BaTi6O13 (space group P-1), holes by r2SCAN with spin–orbit coupling => highest power factor over relaxation time (900 K) 10 ×10¹⁰ W/(m K² s)
Cu<sub>6</sub>La<sub>4</sub>CaS<sub>10</sub> (space group No. 2), negative charge carriers (e⁻) by r2SCAN with spin–orbit coupling => highest power factor over relaxation time (600 K) 19 ×10¹⁰ W/(m K² s)
Bi2Ge2Se5 (space group P-3m1), holes by HSE06 with spin–orbit coupling => highest power factor over relaxation time (300 K) 27 ×10¹⁰ W/(m K² s), highest power factor over relaxation time (600 K) 62 ×10¹⁰ W/(m K² s), highest power factor over relaxation time (900 K) 80 ×10¹⁰ W/(m K² s)
Bi<sub>4</sub>GeSe<sub>7</sub> (space group No. 164), p-type conduction by r2SCAN with spin–orbit coupling (remark: The undoped crystal's own electrons and holes change the coefficient by 10 μV/K or more up to 10¹⁸ per cm³ at 300 K, up to 10¹⁹ at 600 K and up to 10²⁰ at 900 K, and the second set's often at heavier doping and lower temperature too. Those values, of which some even have their sign reversed, hang on the gap, and on giving electrons and holes the same relaxation time. r2SCAN usually makes a gap too narrow. HSE06 gives these bands a gap of 0.23 eV) => highest power factor over relaxation time (300 K) 17 ×10¹⁰ W/(m K² s), highest power factor over relaxation time (600 K) 31 ×10¹⁰ W/(m K² s), highest power factor over relaxation time (900 K) 37 ×10¹⁰ W/(m K² s)
La<sub>3</sub>Ba<sub>2</sub>Si<sub>3</sub>O<sub>12</sub>F (space group No. 176), p-type conduction by r2SCAN with spin–orbit coupling (remark: The holes are so heavy that they may hop rather than move in bands, which the calculation assumes) => highest power factor over relaxation time (300 K) 4.9 ×10¹⁰ W/(m K² s), highest power factor over relaxation time (600 K) 8.6 ×10¹⁰ W/(m K² s), highest power factor over relaxation time (900 K) 10 ×10¹⁰ W/(m K² s)
Y<sub>2</sub>SrBa<sub>3</sub>Sb<sub>2</sub>O<sub>12</sub> (space group No. 146), negative charge carriers (e⁻) by HSE06 with spin–orbit coupling => highest power factor over relaxation time (300 K) 6.7 ×10¹⁰ W/(m K² s)
Pd2Sb (space group Cmc21), holes by HSE06 with spin–orbit coupling => highest power factor over relaxation time (600 K) 0.32 ×10¹⁰ W/(m K² s), highest power factor over relaxation time (900 K) 2.5 ×10¹⁰ W/(m K² s)
BaNi2S4 (space group P21/m), holes by HSE06 with spin–orbit coupling => highest power factor over relaxation time (300 K) 9.1 ×10¹⁰ W/(m K² s), highest power factor over relaxation time (600 K) 22 ×10¹⁰ W/(m K² s), highest power factor over relaxation time (900 K) 29 ×10¹⁰ W/(m K² s)
CdZn4S5 (space group P3m1), electrons by r2SCAN with spin–orbit coupling => highest power factor over relaxation time (300 K) 1.6 ×10¹⁰ W/(m K² s), highest power factor over relaxation time (600 K) 3.2 ×10¹⁰ W/(m K² s), highest power factor over relaxation time (900 K) 4.7 ×10¹⁰ W/(m K² s)
ordered GeSe<sub>0.75</sub>S<sub>0.25</sub> (space group No. 31), p-type conduction by HSE06 with spin–orbit coupling => highest power factor over relaxation time (with a coefficient of at least 100 microvolt per K, 300 K) 18 ×10¹⁰ W/(m K² s)
Al<sub>6</sub>Sr<sub>2</sub>O<sub>11</sub> (space group No. 58), negative charge carriers (e⁻) by r2SCAN with spin–orbit coupling => highest power factor over relaxation time (300 K) 2.8 ×10¹⁰ W/(m K² s), highest power factor over relaxation time (600 K) 7.4 ×10¹⁰ W/(m K² s), highest power factor over relaxation time (900 K) 12 ×10¹⁰ W/(m K² s)
Bi<sub>3</sub>AsSe<sub>3</sub> (space group No. 11), p-type conduction by r2SCAN with spin–orbit coupling (remark: The undoped crystal's own electrons and holes change the coefficient by 10 μV/K or more up to 10¹⁹ per cm³ at 300 K, up to 10²⁰ at 600 K and up to 10²⁰ at 900 K, and the second set's often at heavier doping and lower temperature too. Those values, of which some even have their sign reversed, hang on the gap, and on giving electrons and holes the same relaxation time. r2SCAN usually makes a gap too narrow. HSE06 gives these bands a gap of 0.04 eV) => highest power factor over relaxation time (300 K) 11 ×10¹⁰ W/(m K² s), highest power factor over relaxation time (600 K) 35 ×10¹⁰ W/(m K² s), highest power factor over relaxation time (900 K) 57 ×10¹⁰ W/(m K² s)